According to r2SCAN+rVV10, the reaction Cl* + H* → HCl(g) (recombinative desorption; both atoms leave one Ge atom) with both atoms from the first of two neighbouring top atoms that aren't dimerised (GeH-Cl and GeH-H) on otherwise H-covered Si(001)-2×1, with its top two layers of Ge (surface cell area 2.36 nm²) (remark: this method missed its lab check on barriers) has an activation energy E_a of 1.85 eV and a reverse reaction barrier relative to the adsorbed product state of 0.65 eV. At the rev-vdW-DF2 level, the reaction HMe-amd* → Me-amd* + H* on Ni(111) (HMe-amd: N,N'-dimethylacetamidine, Me-amd: N,N'-dimethylacetamidinate) shows a N–H distance in the transition state, breaking bond of 1.42 Å, an imaginary frequency of the transition state (magnitude, rigid slab) of 1107 cm⁻¹, a net Bader charge of the adsorbate at the transition state of -0.23 e and a change in forward activation energy on including zero-point energy of -0.19 eV. According to PBE0-D3(BJ), the gas-phase reaction TiCl2(NMe2)2 → TiCl(NMe2)2 + Cl has an enthalpy of bond dissociation at 298 K of 434.5 kJ mol⁻¹ and a reaction entropy change at 298 K, 1 bar of 139 J/(mol K). According to HISS, trivalent Si center back-bonded to two Si atoms and one O atom near the interface of Si(001)/SiO2/HfO2 (0.5 Å into the Si from interface 4, the lower (001) face of Si against SiO2, total charge 0, reaction: Si-H + H2O → Si-OH + H2) (remark: one path at one site in one model; not checked against measurements) has an E(TS) w.r.t. isolated passivated site (q = 0) + gas-phase H2O of 1.30 eV.